First-principles data

penetration of atomic fluorine into the silicon-terminated (111) surface of C54-phase TiSi2, axes a < b < c, the most weakly bound atom of an adsorbed layer of 10.3 F atoms/nm² (7 per cell), with the others left on the surface, from its most stable site up to 2.15 Å deep to that 2.15 to 4.3 Å deep
functional: RPBE on rescaled rev-vdW-DF2 geometries
remark: not checked against measurements; the clean surface is partly reconstructed; the layer reconstructs the surface, and other reconstructions may be lower; the saddle leads to a state with a displaced host atom
overall activation barrier E_a (not ZPE-corrected): 0.33 eV

subsurface C migration toward the (110) surface of W, 1.8 C/nm², most stable site at 2.15–4.3 Å depth → most stable site at depth ≤ 2.15 Å
functional: rev-vdW-DF2
overall activation barrier E_a (not ZPE-corrected): 1.73 eV
zero-point energy correction to the barrier: -0.04 eV
pre-exponential factor at 300 °C: 8.7e+12 s⁻¹

Si(001)-(2×1) with no spectator adsorbates around the reaction site, reaction SiHCl* → Si* + HCl(g) (elimination from an adsorbed fragment; the group's Cl leaves with one of its own H atoms) bridging the two atoms of one dimer (Si and Si), 2.36 nm² surface cell
functional: rev-vdW-DF2//r2SCAN+rVV10
remark: not checked against measurements; the path was followed in a higher electronic state; the products lie above the transition state; the saddle covers only part of the step
overall kinetic barrier for reaction and desorption (largest cumulative climb between any state and a later one): 2.29 eV

monoclinic ZrO2(-111) with a bridging hydroxyl coverage of 4.5 OH/nm², reaction O-H* + O-Hf(NEtMe)3* → (O)2Hf(NEtMe)2* + HNEtMe (later ligand exchange; following O-H* + Hf(NEtMe)4 → O-Hf(NEtMe)3* + HNEtMe; the grafted Hf is bonded to two O of the surface), 1.33 nm² surface cell
functional: r2SCAN+rVV10
remark: this method missed its lab check on barriers; other bonds change too
overall kinetic barrier for reaction and desorption (largest cumulative climb between any state and a later one): 1.48 eV

near-surface diffusion of atomic H into the Pd(100) slab, θ_H = 1.6 atoms/nm², lowest surface minimum → lowest subsurface minimum ≤ 2.15 Å deep
functional: r2SCAN+rVV10 on rescaled rev-vdW-DF2 geometries
overall activation barrier E_a (not ZPE-corrected): 0.40 eV

migration of the H atom deeper into ScSi at its Sc-terminated (010) surface, axes c < a < b, 1.7 H atoms/nm², from its most stable site up to 2.15 Å deep to that 2.15 to 4.3 Å deep
functional: BEEF-vdW on rescaled rev-vdW-DF2 geometries
remark: not checked against measurements; run without spin, though it may be magnetic
overall activation barrier E_a (not ZPE-corrected): 0.27 eV

outward diffusion of H at the Al-terminated RuAl(100) surface, the most weakly bound atom of an adsorbed layer of 9.8 H atoms/nm² (7 per cell), with the others left on the surface, from its most stable site up to 2.15 Å deep to that on the surface
functional: RPBE on rescaled rev-vdW-DF2 geometries
remark: not checked against measurements
overall activation barrier E_a (not ZPE-corrected): 0.18 eV

Cl-covered Si(001)-2×1, reaction Si2H6(g) + Cl* → SiH3* + SiH3Cl(g) (exchange with a surface group; the two bonds swap partners) at a surface Ge atom next to Si, 2.36 nm² cell
functional: ωB97M-V//r2SCAN+rVV10
remark: not checked against measurements; includes a rearrangement after desorption
overall kinetic barrier for reaction and desorption (largest cumulative climb between any state and a later one): 2.19 eV

near-surface diffusion of atomic C into the Mo(110) slab, 1.8 C nm⁻², initial state: lowest-energy site ≤ 2.15 Å deep, final state: lowest-energy site 2.15–4.3 Å deep
functional: r2SCAN+rVV10 on rescaled rev-vdW-DF2 geometries
overall activation barrier E_a (not ZPE-corrected): 2.26 eV

outward diffusion of B at the Ni/Si-terminated NiSi(111) surface, axes b < a < c, 1.3 B atoms/nm², from its most stable site up to 2.15 Å deep to that on the surface
functional: RPBE on rescaled rev-vdW-DF2 geometries
remark: not checked against measurements
overall activation barrier E_a (not ZPE-corrected): 0.01 eV

outward diffusive transport of N at the mixed Al–Ir termination of IrAl(110), initial state: most stable subsurface site down to 2.15 Å, final state: most stable surface site, 2.0 N atoms nm⁻²
functional: rev-vdW-DF2
remark: not checked against measurements
overall activation barrier E_a (not ZPE-corrected): 0.11 eV
zero-point energy correction to the barrier: -0.02 eV
pre-exponential factor at 300 °C: 6.8e+12 s⁻¹

outward diffusion of C at the stepped Ir(211) surface, 1.4 C atoms/nm², from its most stable site up to 2.15 Å deep to that on the surface
functional: RPBE on rescaled rev-vdW-DF2 geometries
overall activation barrier E_a (not ZPE-corrected): 0.05 eV

Nb(110) + 7.3 F nm⁻² (terrace), etch step *NbF3 + *F → NbF4(g) (the Nb is an adatom, and takes F from the terrace), 1.23 nm² surface cell
functional: r2SCAN+rVV10
remark: not checked against measurements; the open-shell product is less sure; the saddle may be that of another motion
overall barrier height with desorption, max(E_j − E_i) for state j after state i: 3.40 eV

chlorine-terminated Si(001)-2×1 surface with one phosphorus atom just beneath the reaction site, reaction GeH4(g) + Cl* → H* + GeH3Cl(g) (exchange with a surface group; the two bonds swap partners) at a surface Si atom, 2.36 nm² surface cell
functional: r2SCAN+rVV10
remark: not checked against measurements; a lower path may exist; includes a rearrangement after desorption
overall kinetic barrier for reaction and desorption (largest cumulative climb between any state and a later one): 1.55 eV

α-cristobalite SiO2(101) with 4.9 single silanols per nm², etch step (*O)3TiF + HF(g) + H2O(g) → (*O)2TiF2···*OH + H2O(g) (HF adding across the Ti-O back bond, with H2O as the proton's relay; Ti in place of the reacting Si atom), 1.63 nm² cell
functional: HSE06-D3(BJ)//r2SCAN+rVV10 with a CCSD(T) cluster correction
remark: r2SCAN+rVV10 missed its lab check on barriers; a better way to the gas may need less; a lower adsorbed state, with the proton already passed, may exist
overall barrier height (greatest energy of any state above any preceding one, desorption steps included): 0.84 eV

inward diffusion of B at the ferromagnetic Co(0001) surface, θ_B = 2.1 atoms/nm², lowest surface minimum → lowest subsurface minimum ≤ 2.15 Å deep
functional: r2SCAN+rVV10 on rescaled rev-vdW-DF2 geometries
remark: not checked against measurements
overall activation barrier E_a (not ZPE-corrected): 1.66 eV